First-principles data

β-Si3N4 in P63/m, P on Si's site next to interstitial O, charge 0, spin 1/2, about Cs symmetry, nucleus: N with 3 Si at 1.74 to 1.75 Å, 2.8 Å from the atom with the most spin, mean of 2 alike | PBEsol on HSE06 geometries | a_iso(¹⁴N) 4.66 MHz | b(¹⁴N) in A∥ = a + 2b 4.74 MHz | ¹⁴N nuclear quadrupole coupling constant -1.53 MHz | spin density integrated over the atom's Voronoi cell 0.088 electrons